Computed values

KZnSb [P-6m2], (11-20) surface, 9.0 Å film | optPBE-vdW | ionisation energy 3.76 eV
Bi2 Mg1 Sn1(110) surface [I-42d], t<sub>film</sub> = 9.5 Å | PBEsol | ionisation energy 4.42 eV
lithium cadmium borate(001) surface [P-1], t<sub>film</sub> = 5.5 Å | r2SCAN | ionisation energy 6.16 eV
Mg1 S2 Se1 Zn2(100) surface [Imm2], t<sub>film</sub> = 3.9 Å | rev-vdW-DF2 | ionisation energy 6.26 eV
Ba2 S3 Se1 Ti1(010) surface [Immm], t<sub>film</sub> = 7.3 Å | PBEsol | ionisation energy 4.33 eV
Ce1 I4 Sr1(100) surface [C2/c], t<sub>film</sub> = 4.2 Å | r2SCAN | ionisation energy 3.82 eV
Pb2 S3 Sn1(001) surface [Immm], t<sub>film</sub> = 12.4 Å | LDA | ionisation energy 4.30 eV
ordered ZnS<sub>0.2</sub>Se<sub>0.4</sub>Te<sub>0.4</sub>(100) surface [I-4m2], t<sub>film</sub> = 6.1 Å | HISS+SOC | ionisation energy 5.87 eV
KTO(11-20) surface [R-3], t<sub>film</sub> = 5.4 Å | HSE06 | ionisation energy 6.94 eV
SrMg2O3 [Immm], (010) surface, 8.3 Å film | HISS+SOC | ionisation energy 5.92 eV
ordered Mg<sub>0.5</sub>Cd<sub>0.5</sub>S<sub>0.75</sub>Te<sub>0.25</sub>(11-20) surface [R3m], t<sub>film</sub> = 10.5 Å | r2SCAN+rVV10 | ionisation energy 5.79 eV
RaAs2O6 [P-31m], (10-11) surface, 10.4 Å film | HSE06 | ionisation energy 7.70 eV